LaAsS in Pnma, (010)-oriented surface, t_film = 9.8 Å by HSEsol -> WF 4.33 eV
Ca2MgAu4Ga3 in P-4m2 by r²SCAN -> lattice parameter along the a axis 4.362 Å, c-axis length 10.89 Å
AuSbS2 in P-1, (010)-oriented surface, t_film = 11.6 Å by HSE12 -> calculated band-gap energy 1.66 eV
Sc4C3 in I-43d, Sr incorporated on the Sc sublattice, on 1 of 16 sublattice sites by MACE-MPA-0 (machine-learned potential) -> substitution energy 3.10 eV